According to GGA-PBEsol, a neutral $\mathrm{V_{O}}$ center (site 8 of 8) in ordered AlTa$_{0.5}$Nb$_{0.5}$O$_{4}$ (space group Cm) (36-atom cell, from the pure elements) has a defect formation enthalpy ΔH$_{f}$ of 6.43 eV.
According to LDA, a neutral $\mathrm{V_{Ta}}$ center (site 2 of 2) in ordered TaW$_{0.5}$Mo$_{0.5}$S$_{4}$ (space group Pmm2) (24-atom cell, from the pure elements) (remark: doubtful: it includes the strain energy of another functional's geometry) has a defect formation enthalpy ΔH$_{f}$ of 6.85 eV.
According to GGA-PBE, a neutral $\mathrm{V_{F}}$ center (4-fold site) in ordered Ba$_{0.5}$Sr$_{0.5}$F$_{2}$ (space group R$\bar{3}$m) (24-atom cell, from the pure elements) has a defect formation enthalpy ΔH$_{f}$ of 6.45 eV.
At the r²SCAN level, a neutral $\mathrm{Th_{i}}$ center in ThRhSi$_{3}$ (space group I4mm) (25-atom cell, from the pure elements) shows a defect formation enthalpy ΔH$_{f}$ of 7.12 eV.
According to GGA-PBE, a neutral $\mathrm{Si_{i}}$ center in ordered Ge$_{0.3}$Si$_{0.7}$ (space group P1) (30-atom cell, Ge-rich) has a defect formation enthalpy ΔH$_{f}$ of 3.66 eV.
At the r²SCAN level, a neutral $\mathrm{V_{S}}$ center (5-fold site) in a sheet of SrBiS$_{2}$F (20-atom cell, from the pure elements) (remark: doubtful) shows a defect formation enthalpy ΔH$_{f}$ of 2.09 eV.
At the GGA-PBE level, a neutral vacancy on the oxygen sublattice (site 3 of 3) in NaCo5O3F5 (space group Cm) (28-atom cell, from the pure elements) (remark: not the ground state) shows a defect formation enthalpy ΔH$_{f}$ of 3.14 eV.
At the r²SCAN level, a neutral $\mathrm{V_{Al}}$ center in InGaAlSb$_{3}$ (space group P3m1) (24-atom cell, from the pure elements) (remark: doubtful: it includes the strain energy of another functional's geometry) shows a defect formation enthalpy ΔH$_{f}$ of 2.37 eV.
At the LDA level, a neutral $\mathrm{Si_{Co}}$ center in Co$_{3}$NiSi$_{8}$ (space group Pm$\bar{3}$m) (24-atom cell, from the pure elements) shows a defect formation enthalpy ΔH$_{f}$ of 3.25 eV.
According to GGA-PBE, a neutral $\mathrm{V_{P}}$ center in Al$_{2}$NP (space group R3m) (28-atom cell, from the pure elements) (remark: doubtful: it includes the strain energy of another functional's geometry) has a defect formation enthalpy ΔH$_{f}$ of 0.59 eV.
At the PET-OMat-S (machine-learned potential) level, a neutral $\mathrm{V_{S}}$ center in ordered MoS$_{0.5}$Se$_{1.5}$ (space group P3m1) (24-atom cell, from the pure elements) (remark: doubtful: it includes the strain energy of another functional's geometry) shows a defect formation enthalpy ΔH$_{f}$ of 3.00 eV.
At the MACE-MPA-0 (machine-learned potential) level, a neutral $\mathrm{V_{Cu}}$ center in CoCuAl$_{4}$ (space group P4/mmm) (24-atom cell, from the pure elements) shows a defect formation enthalpy ΔH$_{f}$ of 0.62 eV.
According to LDA, a neutral $\mathrm{V_{Ti}}$ center in osbornite (TiN) (32-atom cell, N-rich) (remark: doubtful: it includes the strain energy of another functional's geometry) has a defect formation enthalpy ΔH$_{f}$ of -0.21 eV.
According to GGA-PBEsol, a neutral $\mathrm{V_{Ti}}$ center (site 1 of 3) in ordered Zr$_{0.25}$Ti$_{0.75}$O$_{2}$ (space group P2) (24-atom cell, from the pure elements) has a defect formation enthalpy ΔH$_{f}$ of 15.74 eV.
According to MACE-MPA-0 (machine-learned potential), a neutral $\mathrm{Sn_{Ge}}$ center (next to 1 Si and 3 Sn) in ordered Sn$_{0.3}$Ge$_{0.3}$Si$_{0.4}$ (space group Cm) (30-atom cell, from the pure elements) has a defect formation enthalpy ΔH$_{f}$ of 0.42 eV.
According to GGA-PBEsol, a neutral $\mathrm{V_{Pd}}$ center in FePd (space group R$\bar{3}$m) (32-atom cell, Fe-rich) has a defect formation enthalpy ΔH$_{f}$ of 2.09 eV.
According to MACE-MPA-0+D3(BJ) (machine-learned potential), a neutral $\mathrm{V_{S}}$ center (site 2 of 4) in ordered W$_{0.5}$Mo$_{0.5}$S$_{2}$ (space group Pm) (36-atom cell, from the pure elements) has a defect formation enthalpy ΔH$_{f}$ of 3.29 eV.
According to PW91, a neutral O vacancy (site 6 of 6) in MgZn5O6 (space group Cm) (36-atom cell, from the pure elements) (remark: doubtful: it includes the strain energy of another functional's geometry) has a defect formation enthalpy ΔH$_{f}$ of 4.14 eV.
At the LAK level, a neutral $\mathrm{O_{i}}$ center in Ge$_{3}$Si$_{2}$C (space group P3m1) (24-atom cell, from the pure elements) (remark: doubtful: it includes the strain energy of another functional's geometry) shows a defect formation enthalpy ΔH$_{f}$ of -3.43 eV.
At the BLYP level, a neutral Ti vacancy (site 2 of 2) in NbTi3O8 (space group Cmmm) (24-atom cell, from the pure elements) (remark: doubtful: it includes the strain energy of another functional's geometry) shows a defect formation enthalpy ΔH$_{f}$ of 9.23 eV.
At the r²SCAN level, a neutral C vacancy in SiC (space group I-4m2) (under -1.2% of biaxial strain in the (001) plane, 32-atom cell, Si-rich) (remark: doubtful: it includes the strain energy of another functional's geometry) shows a defect formation enthalpy ΔH$_{f}$ of 3.97 eV.
At the GGA-PBE level, a neutral Al vacancy (next to 6 Al, 1 Co and 7 Ir) in Ir5CoAl6 (space group Cmmm) (36-atom cell, from the pure elements) shows a defect formation enthalpy ΔH$_{f}$ of 2.19 eV.
At the GGA-PBEsol level, a neutral $\mathrm{V_{S}}$ center in O3-type NaCrS$_{2}$ (space group R$\bar{3}$m) (28-atom cell, from the pure elements) shows a defect formation enthalpy ΔH$_{f}$ of 3.35 eV.
According to MACE-MPA-0 (machine-learned potential), a neutral $\mathrm{V_{B}}$ center (site 4 of 4) in WRe$_{3}$B$_{8}$ (space group Cm) (24-atom cell, from the pure elements) has a defect formation enthalpy ΔH$_{f}$ of 2.36 eV.
At the GGA-PBE level, a neutral $\mathrm{Si_{Ti}}$ center in TiSi (space group Cmmm) (32-atom cell, Ti-rich) (remark: doubtful: it includes the strain energy of another functional's geometry) shows a defect formation enthalpy ΔH$_{f}$ of 2.35 eV.
According to PW91, a neutral W-on-Mo antisite in WMoB4 (space group R3m) (24-atom cell, from the pure elements) (remark: doubtful: it includes the strain energy of another functional's geometry) has a defect formation enthalpy ΔH$_{f}$ of 0.33 eV.
According to PET-OMat-S (machine-learned potential), a neutral $\mathrm{Ta_{Mo}}$ center in TaWMoP$_{3}$ (space group P3m1) (24-atom cell, from the pure elements) has a defect formation enthalpy ΔH$_{f}$ of -0.38 eV.
At the r²SCAN level, a neutral O vacancy (site 5 of 7) in ScGaGeSiO7 (space group P1) (33-atom cell, from the pure elements) shows a defect formation enthalpy ΔH$_{f}$ of 3.92 eV.
At the PBE+D3(BJ) level, a neutral Cd interstitial in H2CdO2 (space group P-3m1) (under +1% of biaxial strain in the (0001) plane (on the ordered crystal's own axes), 45-atom cell, from the pure elements) shows a defect formation enthalpy ΔH$_{f}$ of 2.09 eV.
According to RPBE, a neutral Sn vacancy (site 3 of 3) in Hf2ZrSn3N8 (space group P1) (28-atom cell, from the pure elements) (remark: doubtful: it includes the strain energy of another functional's geometry) has a defect formation enthalpy ΔH$_{f}$ of 6.41 eV.
According to revPBE+D3(BJ), the neutral V_Au defect (2-fold site) in CsAuBr3 perovskite (space group I4/mmm) (30-atom cell, from the pure elements) (remark: doubtful: it includes the strain energy of another functional's geometry) has a defect formation enthalpy ΔH$_{f}$ of 0.92 eV.
According to GGA-PBE, a neutral $\mathrm{V_{Cu}}$ center in ordered CuIn$_{0.5}$Al$_{0.5}$O$_{2}$ (space group Pnnm) (32-atom cell, from the pure elements) has a defect formation enthalpy ΔH$_{f}$ of 1.13 eV.